DFT results

Within MACE-MPA-0 (machine-learned potential), GaAl2As3 (100) (Imm2) (6.0 Å film) is found to have a surface energy of 0.63 J/m2.
Within MACE-MPA-0 (machine-learned potential), the (010) surface of NiCu4Al5 (Cm) (4.1 Å film) is found to have a surface energy of 1.27 J/m2.
Within MACE-MPA-0 (machine-learned potential), Pb3S2Se (110) (I4/mmm) (6.0 Å film) is found to have a surface energy of 0.10 J/m2.
RuAl2 (10-10) (P-3m1) (19.8 Å film) was studied in GGA-PBE (remark: doubtful: it includes the strain energy of another functional's geometry), where its surface energy equals 1.59 J/m2.